Computed values

Calculations on gaseous Y(OH)(OEt)2⁻ (doublet, anion of: diethoxo(hydroxo)yttrium) with ωB97X-D3(BJ) yield a Hirshfeld charge on the Y atom of 0.22 e, a Hirshfeld charge on the hydroxo ligand of -0.38 e, a Hirshfeld charge on each ethoxo ligand of -0.42 e, a Hirshfeld spin population on the Y atom of 0.94, a Hirshfeld spin population on the hydroxo ligand of 0.01 and a Hirshfeld spin population on each ethoxo ligand of 0.02.
With ωB97X-D3(BJ), we obtain for gaseous Y(NCO)3 (name: tris(isocyanato)yttrium) a Hirshfeld charge on the Y atom of 1.16 e and a Hirshfeld charge on each isocyanato ligand of -0.39 e.